Crystal & Symmetry & Case & Functional & Remark & Result \\
\hline
LaCr3O6 & Cmcm & - & harmonic phonons (r²SCAN+U, with PBEsol+U's Born charges) & - & lowest optical phonon frequency at Γ from r2SCAN+U (negative if imaginary) 68 1/cm; r2SCAN+U maximum zone-center phonon frequency without the nonanalytic correction 675 1/cm; lowest vibrational frequency among modes that double the unit cell (r2SCAN with Hubbard U, negative for an unstable mode) 41 1/cm; imaginary soft-mode frequency from r2SCAN with a Hubbard U correction (most negative value, 0 if none) 0 1/cm; highest lattice vibrational frequency from r2SCAN with a Hubbard U correction 676 1/cm; centroid of the r2SCAN+U phonon DOS 389 1/cm \\
cubic NbTi$_{2}$Zr$_{3}$O & Fd$\bar{3}$m & - & r2SCAN meta-GGA & - & crystal density 6.51 g/cm³; energy above the convex hull of competing phases 53 meV per atom; cohesive energy per atom 5.94 eV/atom; Fermi-level density of states 1.08 per eV per atom \\
AgReO4 & I41/a & - & r²SCAN+rVV10 & - & shear elastic modulus 16 GPa; elastic modulus 44 GPa \\
tetragonal TaBaN$_{2}$ & P4/nmm & - & r2SCAN meta-GGA & - & volume 17.2 Å3/atom \\
V2SiO5 & Fddd & temperature: 600 & r2SCAN meta-GGA & without scattering by spins & phonon thermal conductivity κ$_{ph}$ in the direction where it is highest, from the Boltzmann equation with r2SCAN at 600 K 6.77 W/m·K; isotropic average of the lattice thermal conductivity tensor at 600 K without isotopic disorder (phonon Boltzmann equation, r2SCAN meta-GGA) 5.53 W/m·K; a-axis lattice thermal conductivity at 600 K (r2SCAN, phonon BTE) 6.77 W/m·K; component of the lattice thermal conductivity tensor along b at 600 K (DFT-r2SCAN, BTE) 6.62 W/m·K; c-axis lattice thermal conductivity at 600 K from the Boltzmann transport equation with r2SCAN 3.19 W/m·K \\
Sr2RuC18H18Cl6 & P-3 & - & r²SCAN+rVV10 & - & crystal density 2.36 g/cm³; energy above the convex hull of competing phases 84 meV per atom; cohesive energy per atom 4.91 eV/atom \\
orthorhombic PtCo$_{2}$ & Pnma & - & r2SCAN meta-GGA & - & volume 12.5 Å3/atom \\
rhombohedral GaNaSi$_{3}$As$_{2}$ & R3m & - & HSE06 hybrid DFT & - & calculated lowest direct bandgap 0.31 eV \\
orthorhombic SnMg$_{2}$O$_{4}$ & Cmmm & - & ensemble Monte Carlo (on r²SCAN's valleys corrected by HSE06) & - & electron v$_{avg}$ from x = 0 to 50 nm under an applied field of 100 kV/cm 1.00 10⁷ cm/s; v$_{drift}$ (electrons, F = 100 kV/cm) 1.06 10⁷ cm/s \\
cubic InIrSc$_{2}$ & Fm$\bar{3}$m & - & r²SCAN, intrinsic part, bands filled at 300 K & - & r²SCAN intrinsic SHC for a spin current polarized along its flow direction 0 ħ/e S/cm; σ$_{SH}$ (r2SCAN) 114 ħ/e S/cm \\
orthorhombic VP$_{2}$O$_{7}$ & Fdd2 & - & r²SCAN+U & without scattering by spins & lattice thermal conductivity along the a axis at 600 K from the Boltzmann transport equation with r2SCAN+U 1.64 W/m·K; b-axis lattice thermal conductivity κ$_{l}$ at T = 600 K from Boltzmann transport theory at the r²SCAN+U level 1.83 W/m·K; r²SCAN+U Boltzmann transport lattice thermal conductivity κ$_{lat}$ along [001] at 600 K 1.81 W/m·K; largest principal value of the r2SCAN+U BTE lattice thermal conductivity tensor at 600 K 1.83 W/m·K; average lattice thermal conductivity of the isotopically pure crystal at 600 K (BTE, r2SCAN+U) 1.76 W/m·K \\
hexagonal Al$_{3}$La$_{4}$ & P6/mmm & - & r2SCAN meta-GGA & - & median-to-maximum ratio of the plasma frequencies along the three principal axes 1; flat-surface solar absorptance 32 %; visible light transmittance of a film 10 nm thick 16 %; plasmonic quality factor −ε$_{1}$/ε$_{2}$ at 350 nm 0.76; spectral reflectance at 350 nm 59 %; polarization-dependent reflectance difference (350 nm) 8 points \\
tetragonal VCu$_{2}$LiSe$_{4}$ & P$\bar{4}$2m & - & HSE06 hybrid DFT & - & volume 24.7 Å3/atom \\
cubic Ga$_{3}$Ag & Pm$\bar{3}$m & (221) surface & r²SCAN+rVV10 & - & WF 4.40 eV \\
cubic CdSeS & P2$_{1}$3 & temperature: 300 & r²SCAN+rVV10 & - & phonon thermal conductivity κ$_{ph}$ in the direction where it is highest, from the Boltzmann equation with r2SCAN at 300 K 2.09 W/m·K; isotropic average of the lattice thermal conductivity tensor at 300 K without isotopic disorder (phonon Boltzmann equation, r2SCAN meta-GGA) 2.11 W/m·K; 4-phonon to total scattering rate ratio for heat-carrying modes (phonon BTE, r2SCAN, 300 K) 11.0 %; phonon mean free path at 50% cumulative lattice thermal conductivity at 300 K (BTE, r2SCAN) 27.0 nm; a-axis lattice thermal conductivity at 300 K (r2SCAN, phonon BTE) 2.09 W/m·K; component of the lattice thermal conductivity tensor along b at 300 K (DFT-r2SCAN, BTE) 2.09 W/m·K \\
HgGa2Te2 & P-6m2 & - & r²SCAN+rVV10 & - & volume 31.3 Å3/atom \\
monoclinic Ta$_{2}$ZrMnCs$_{2}$O$_{6}$F$_{6}$ & C2/m & - & r²SCAN+U+rVV10 & the magnetic order is undecided & maximum local magnetic moment 4.22 Bohr magnetons; magnetic polarization J 0.00 T; E(lowest non-FM order) − E(FM) 0.0 meV per magnetic atom \\
monoclinic Fr$_{2}$Si$_{4}$O$_{9}$ & C2/m & - & r2SCAN meta-GGA & - & B$_{0}$ 26 GPa \\
trigonal YK$_{2}$O$_{2}$ & P$\bar{3}$m1 & (01$\bar{1}$2) surface & r2SCAN meta-GGA & - & WF 2.28 eV \\
triclinic Sn$_{8}$LiCs$_{4}$TeI$_{3}$Cl$_{16}$ & P1 & - & HSEsol & - & ΔE$_{f}$ -1.25 eV/atom \\
tetragonal TiMgN$_{2}$ & I$\bar{4}$2d & - & HSE06 hybrid DFT & - & calculated band gap E$_{g}$ 3.32 eV \\
trigonal V$_{4}$Ti$_{2}$O$_{9}$ & P$\bar{3}$c1 & - & r²SCAN+U & - & net magnetic moment μ 0.00 μB per atom \\
CdGa4As4S & R3m & - & r2SCAN meta-GGA & - & ΔE$_{f}$ -0.52 eV/atom \\
rhombohedral InBeAsTe & R3m & (01$\bar{1}$5) surface & r²SCAN+rVV10 & may be polar & surface energy γ 0.78 J m⁻² \\